Simulation summary

1. cubic diamond (carbon), Zn_{C}, M_tot = 3 μ_B at q = +1, M_tot = 2 μ_B at q = 0: r2SCAN (remark: the spin is unsure; this method missed its lab check) donor level (+/0) above Ev 0.56 eV, donor level (+/0) below Ec 3.80 eV
2. baddeleyite-type hafnium dioxide, Hᵢ-In_{Hf} associate, M_tot = 1 μ_B at q = -1, M_tot = 0 μ_B at q = -2, metastable state at q = -1: HSE06 (remark: one charge is never the lowest (negative U); the pair isn't bound at some charges) double acceptor level (−/2−) above Ev 2.89 eV, double acceptor level (−/2−) below Ec 2.83 eV